| compound | symmetry | system | method | remark | A_iso(¹⁷⁷Hf) [MHz] | dipolar ¹⁷⁷Hf hyperfine coupling constant T (A∥ = a_iso + 2T) [MHz] |
|---|---|---|---|---|---|---|
| monoclinic HfO₂ | P2₁/c, monoclinic | vacancy-Zr pair (Va_O–Zr_Hf), charge +1, spin 1/2, on the O site with 3 Hf at a mean 2.08 Å, about C1 symmetry, nucleus: Hf with 6 O at 2.03 to 2.22 Å, 3.43 Å from the atom with the most spin | DFT-HSE06 | the isotropic part lacks core polarization | 54.8 | 8.84 |